Simulation summary

When RuTiO₃ (R3c, No. 161) is calculated with rSCAN, the hole mass (harmonic mean over directions) is 1.109 m_e.
We ran GLLB-SC on Hf₂PbBaO₆ (P4/mmm, No. 123) (5 GPa) (remark: doubtful) and found that its hole mass (harmonic mean over directions) is 1.515 m_e.
We ran r2SCAN meta-GGA on Ag2PbGeTe4 (Ama2) (-2.4% biaxial strain in the (001) plane, other dimensions held) and found that its hole mass (harmonic mean over directions) is 0.264 m_e, its energy relative to the unstrained cell is 8.193 meV/atom and its mean in-plane stress, positive in tension is -1.708 GPa.
We ran PBEsol+D3(BJ)-ATM on delafossite CuScO₂ (R3̄m, No. 166) (remark: doubtful) and found that its hole mass (harmonic mean over directions) is 0.856 m_e.
When ordered Ba₀.₅Sr₀.₅Hf₀.₅Zr₀.₅O₃ (P2/m, No. 10) (6 GPa) is calculated with DFT-LDA, the hole mass (harmonic mean over directions) is 1.200 m_e.
We ran r2SCAN meta-GGA on ordered Cd₀.₈Zn₀.₂Se (I4̄m2, No. 119) (+1.6% axial strain along [001] at fixed cross-section) and found that its hole mass (harmonic mean over directions) is 0.236 m_e, its energy relative to the unstrained cell is 1.244 meV/atom and its uniaxial stress, positive in tension is 1.110 GPa.
When BiCuO₂ (Immm, No. 71) (-2.25% (010) biaxial strain) is calculated with GGA-PBEsol, the hole mass (harmonic mean over directions) is 1.270 m_e, the energy relative to the unstrained cell is 10.44 meV/atom and the mean in-plane stress, positive in tension is -4.442 GPa.
When AlGa₅P₆ (P31m, No. 157) is calculated with GGA-PBEsol, the hole mass (harmonic mean over directions) is 0.284 m_e.
When TiSiC₂ (P3m1, No. 156) is calculated with optB88-vdW (remark: doubtful), the hole mass (harmonic mean over directions) is 0.711 m_e.
When NaLaHfSnO6 (F-43m) is calculated with r2SCAN meta-GGA (remark: doubtful), the hole mass (harmonic mean over directions) is 1.401 m_e.
We ran GGA-PBEsol on SnHfS₃Se (P3m1, No. 156) and found that its hole mass (harmonic mean over directions) is 0.301 m_e.
We ran GGA-PBEsol on anatase titania (I4₁/amd, No. 141) (-3% (110) biaxial strain) (remark: doubtful) and found that its hole mass (harmonic mean over directions) is 1.357 m_e. Experimentally, unstrained TiO2 (anatase, I41/amd) has a hole mass of 0.8 m_e.
When Pb2BiTaO6 (Pmm2) is calculated with DFT-LDA, the hole mass (harmonic mean over directions) is 1.396 m_e.
We ran DFT-LDA on Zn₂Cd₄SSe₅ (P3m1, No. 156) and found that its hole mass (harmonic mean over directions) is 0.160 m_e.
We ran r2SCAN meta-GGA on ordered Mg₀.₂₅Cd₀.₅Zn₀.₂₅S (Cm, No. 8) and found that its hole mass (harmonic mean over directions) is 0.478 m_e.
We ran GGA-PBEsol on GaScO₃ (R32, No. 155) (remark: doubtful) and found that its hole mass (harmonic mean over directions) is 1.408 m_e.
When InSc₂N₃ (P3̄m1, No. 164) is calculated with DFT-LDA, the hole mass (harmonic mean over directions) is 0.402 m_e.
We ran optB88-vdW on GaYN₂ (R3̄m, No. 166) and found that its hole mass (harmonic mean over directions) is 0.680 m_e.
We ran GGA-PBEsol on PdCs₂F₆ (Fm3̄m, No. 225) (-2% uniaxial deformation along [111]) (remark: doubtful) and found that its hole mass (harmonic mean over directions) is 5.267 m_e.
When Al₃Ga₂InP₆ (P31m, No. 157) is calculated with r2SCAN meta-GGA, the hole mass (harmonic mean over directions) is 0.335 m_e, the shear modulus (Hill average) is 48.92 GPa, the Young's modulus (Hill average) is 123.3 GPa, the elastic constant C11 is 157.5 GPa and the elastic constant C12 is 57.60 GPa.
We ran GGA-PBEsol on ordered PbZr₀.₅Hf₀.₅Se₃ (Cm, No. 8) (remark: doubtful) and found that its hole mass (harmonic mean over directions) is 0.423 m_e.
When ordered Hf₀.₅Zr₀.₅SiO₄ (Amm2, No. 38) is calculated with r2SCAN meta-GGA, the hole mass (harmonic mean over directions) is 1.493 m_e.
When ordered Ta₀.₅Nb₀.₅N (C2, No. 5) (-1.2% uniaxial deformation along [100]) is calculated with WC (remark: doubtful), the hole mass (harmonic mean over directions) is 0.791 m_e.
We ran DFT-LDA on ordered Sn₀.₅Si₀.₅O₂ (C2, No. 5) (remark: doubtful) and found that its hole mass (harmonic mean over directions) is 5.774 m_e.